Calculated properties

Compound & Case & Functional & Remark & Result \\
\hline
atomic bromine adsorbed on the Si-terminated (10-12) surface of TaSi2 with 3.9 preadsorbed chlorine atoms per nm² & periodic surface cell of 1.53 square nanometres & rev-vdW-DF2 & - & closest Br(ads)–Si(surf) contact 2.38 Å; closest Br(ads)–Ta(surf) contact 2.83 Å \\
reaction Ru(acac)2(CO)2* → Ru(acac)2(CO)* + CO* on Ru(0001) precovered with 13.2 Al per nm² & 1.59 nm² cell, acac: acetylacetonate & RPBE//rev-vdW-DF2 & the barrier may be far too high, as the path may not begin at the reactant's lowest pose; the surface itself rearranges; the search may have missed a lower arrangement of the layer & apparent activation barrier, referenced to the gas-phase reactant 1.38 eV \\
amorphous Al2O3 with 7.2 OH per nm² & O atom (in a molecule with no bond to the surface; bonded to C; one of 3 alike) of intact adsorbed tricarbonyl(1,3-cyclohexadiene)ruthenium, coverage 0.90 per nm² & r²SCAN on r²SCAN+rVV10 geometries & one small patch, and a learned potential made the glass; the surface is metastable, as it has a lower form & ground-state q_Bader(O) -1.17 e; Bader atomic charge q(O) in the core-hole final state, hole charge counted -0.71 e; number of electrons gained by the adsorbate on core-hole formation from Bader analysis, which overestimates the charge transfer 0.06; difference between the highest and lowest initial-state O 1s shifts of like atoms 0.23 eV \\
uncovered (-111) face of HfO2 in the monoclinic phase & one impact of a neutral 50 eV Ar atom, θ = 30°, impact parameters 0.55 Å to Hf at 1.2 Å below the top and 1.68 Å to O at 0.6 Å below the top, T = 0 K, snapshot at maximum force on the projectile & r²SCAN+rVV10 on r²SCAN geometries & not checked against measurements; one trajectory, not a mean & potential energy U, with U = 0 for the slab at rest and the projectile infinitely far away 36.83 eV \\